Computed values

formula & case & method & remark & result \\
\hline
a-InGaZnO (In:Ga:Zn = 1:1:2) & O atom (bonded to 1 Ga and 2 Zn; 2.82 Å from the defect) at interstitial H (charge -1; as a hydroxyl; nearest metals Zn at 2.4 Å, Zn at 2.5 Å, In at 2.7 Å, Zn at 2.8 Å and Zn at 3.3 Å) & LAK on r2SCAN geometries & such values missed their lab check; a learned potential made the glass; metals trap two of the electrons, and in HSE06 such forms are almost never as stable as charge +1; includes a lasting rearrangement of the glass & ¹⁷O quadrupolar coupling constant C_Q 3.62 MHz \\
low-density amorphous InGaZnO4 (4.75 g/cm³) & O atom (neighbours Ga at 1.86 Å (which has 4 O), In at 2.13 Å (5 O), In at 2.24 Å (5 O), In at 2.25 Å (5 O); 2.49 Å from the defect) at an O vacancy holding two H (charge 0; as two H on metals; the missing O was bonded to 2 In and 1 Ga; nearest metals Ga at 1.7 Å, In at 2.0 Å, In at 2.4 Å, Ga at 3.3 Å and Zn at 3.8 Å) & LAK on r2SCAN geometries & such values missed their lab check; a learned potential made the glass & ¹⁷O quadrupolar coupling constant C_Q 2.18 MHz; quadrupolar asymmetry 0.59 \\
amorphous In2O3 & O atom (bonded to 4 In at 2.15 to 2.34 Å), defect-free, quenched sample 1 & r2SCAN & such values missed their lab check; a learned potential made the glass & ¹⁷O quadrupolar coupling constant C_Q 4.73 MHz; quadrupolar asymmetry 0.46 \\
a-InGaZnO (In:Ga:Zn = 1:1:4) & O atom (bonded to 1 Ga and 3 Zn; 3.79 Å from the defect) at interstitial H (charge -1; as H on metal; nearest metals Zn at 1.7 Å, In at 1.9 Å, Zn at 2.5 Å, In at 2.9 Å and Zn at 3.2 Å) & HSE06 on r2SCAN geometries & such values missed their lab check; a learned potential made the glass; usually not the lowest form at this charge & ¹⁷O quadrupolar coupling constant C_Q 1.72 MHz \\
a-InGaZnO (In:Ga:Zn = 5:1:3) & O atom (bonded to 3 In and 1 Zn; 3.77 Å from the defect) at an O vacancy holding one H (charge -1; as H on metal; the missing O was bonded to 1 Ga and 2 Zn; nearest metals In at 1.6 Å, In at 1.8 Å, Zn at 1.9 Å, Zn at 3.5 Å and In at 3.6 Å) & HSE06 on r2SCAN geometries & such values missed their lab check; a learned potential made the glass; it may ionize in a larger cell; metals trap two of the electrons, and in HSE06 such forms are almost never as stable as charge +1 & ¹⁷O quadrupolar coupling constant C_Q 1.28 MHz \\
amorphous InZnO_x (In/Zn = 1/1) & O atom (bonded to 1 In and 2 Zn; 3.83 Å from the defect) at an O vacancy holding two H (charge +2; as one H on metal and a hydroxyl; the missing O was bonded to 2 In and 1 Zn; nearest metals Zn at 1.9 Å, In at 2.0 Å, In at 2.3 Å, In at 3.2 Å and In at 3.4 Å) & HSE06 on r2SCAN geometries & such values missed their lab check; a learned potential made the glass & ¹⁷O quadrupolar coupling constant C_Q 3.63 MHz \\
a-InGaZnO (In:Ga:Zn = 3:1:2) & O atom (bonded to 2 In and 2 Zn; 3.41 Å from the defect) at interstitial H (charge -1; as a hydroxyl; nearest metals Zn at 2.5 Å, Ga at 2.9 Å, In at 2.9 Å, Ga at 2.9 Å and In at 3.0 Å) & r2SCAN & such values missed their lab check; a learned potential made the glass; it may ionize in a larger cell; metals trap two of the electrons, and in HSE06 such forms are almost never as stable as charge +1; the sign means little, as η is near 1 & ¹⁷O quadrupolar coupling constant C_Q 1.37 MHz; quadrupolar asymmetry 0.96 \\
amorphous form of Ga2O3 & O atom (bonded to 3 Ga; 2.89 Å from the defect) at an O vacancy (charge 0; the missing O was bonded to 3 Ga; nearest metals Ga at 1.5 Å, Ga at 1.6 Å, Ga at 2.5 Å, Ga at 3.3 Å and Ga at 3.3 Å) & HSE06 on r2SCAN geometries & such values missed their lab check; a learned potential made the glass & ¹⁷O quadrupolar coupling constant C_Q 5.26 MHz \\
amorphous In-Ga-Zn oxide (In:Ga:Zn = 2:2:1) & O atom (bonded to 1 In, 2 Ga and 1 Zn at 1.82 to 2.30 Å), defect-free, quenched sample 4 & HSE06 on r2SCAN geometries & such values missed their lab check; a learned potential made the glass & ¹⁷O quadrupolar coupling constant C_Q -3.77 MHz \\
a-InGaZnO (In:Ga:Zn = 4:2:3) & O atom (bonded to 3 In and 1 Zn at 2.02 to 2.20 Å), non-defective cell, melt-quench realization 1 & LAK on r2SCAN geometries & such values missed their lab check; a learned potential made the glass; the sign means little, as η is near 1 & ¹⁷O quadrupolar coupling constant C_Q -2.65 MHz \\
a-InGaZnO (In:Ga:Zn = 10:1:1) & O atom (bonded to 4 In; 3.37 Å from the defect) at an O vacancy holding one H (charge -1; as H on metal; the missing O was bonded to 4 In; nearest metals In at 2.2 Å, In at 2.4 Å, In at 2.5 Å, In at 2.6 Å and In at 2.6 Å) & HSE06 on r2SCAN geometries & such values missed their lab check; a learned potential made the glass; it may ionize in a larger cell; metals trap two of the electrons, and in HSE06 such forms are almost never as stable as charge +1 & ¹⁷O quadrupolar coupling constant C_Q -2.23 MHz \\
amorphous In-Ga-Zn oxide (In:Ga:Zn = 2:1:2) & O atom (bonded to 2 In and 1 Zn; 3.60 Å from the defect) at an O vacancy holding one H (charge +1; as H on metal; the missing O was bonded to 2 In and 2 Zn; nearest metals In at 2.1 Å, In at 2.3 Å, Zn at 2.5 Å, Zn at 3.1 Å and In at 3.7 Å) & HSE06 on r2SCAN geometries & such values missed their lab check; a learned potential made the glass; the sign means little, as η is near 1 & ¹⁷O quadrupolar coupling constant C_Q 4.37 MHz \\